First-principles data

Task: estimate the r2SCAN result for VCa5N5 [Pbcm].
Answer: electron mass parallel to the b-axis 0.58 m₀, me*[001] 0.58 m₀ and a-axis electron effective mass 1.4 m₀

Task: estimate the r2SCAN+rVV10 result for C30H28N2O4 [P-1].
Answer: minimum C–H interatomic distance 1.08 angstrom, minimum C–O interatomic distance 1.21 angstrom, first-neighbor distance r(C–C) 1.38 angstrom and minimum C–N interatomic distance 1.40 angstrom

Q: What does r2SCAN give for AgPd3F9 [C2/c]?
A: The saturation magnetization is 0.021 T and the spin polarisation at the Fermi level is 47 %.

Task: estimate the r2SCAN+rVV10 result for CH7N5O3 [P-1].
Answer: effective electron mass at 19° to the [1−10] direction 3.5 m₀, effective mass of electrons at an angle of 13° to the normal of the ab plane 6.2 m₀ and effective electron mass at 29° to the [11−1] direction 9.8 m₀